sulvanite-type Cu3VTe4, electron carriers / r²SCAN + SOC (remark: The undoped crystal's own electrons and holes change the coefficient by 10 μV/K or more up to 10¹⁹ per cm³ at 600 K and up to 10²⁰ at 900 K, and the second set's often at heavier doping and lower temperature too. Those values, of which some even have their sign reversed, hang on the gap, and on giving electrons and holes the same relaxation time. r2SCAN usually makes a gap too narrow. HSE06 gives these bands a gap of 1.00 eV) / Seebeck coefficient at 300 K (doping 1e+18 per cm³) -734 μV/K / Seebeck coefficient at 300 K (doping 1e+19 per cm³) -536 μV/K / Seebeck coefficient at 300 K (doping 1e+20 per cm³) -340 μV/K / Seebeck coefficient at 300 K (doping 1e+21 per cm³) -157 μV/K
K2ZrGe2O7 [C2/c] / r2SCAN / vibrational free energy (50 K) 64 meV/atom / vibrational free energy (100 K) 62 meV/atom / vibrational free energy (200 K) 51 meV/atom / vibrational free energy (298 K) 31 meV/atom / vibrational free energy (600 K) -65 meV/atom / vibrational free energy (1000 K) -247 meV/atom
ThRh [Cmcm] / r2SCAN / plasma energy (a) 5.6 eV / plasma energy (b) 4.5 eV / plasma energy (c) 6.2 eV
Sc7NCl12 [R-3] / HSE06 / electronic permittivity 8.82 / refractive index 2.97 / birefringence 1.368 / reflectance below the gap 0.246 / electronic polarisability 73.6 Å³ per formula unit